According to DFT (r2SCAN), La8CoPt2 (space group C2/m, no. 12) has a bulk modulus (K) of 28.3 GPa.

At the r²SCAN+U level, FeCrV2O8 (space group C2/m, no. 12) shows a K/G of 2.67, a longitudinal sound velocity of 7.75 km/s, a transverse sound velocity of 3.87 km/s, a Debye sound velocity vD of 4.34 km/s, a Debye temperature TD of 565 K and a minimum lattice thermal conductivity κ_min of 1.6 W m-1 K-1.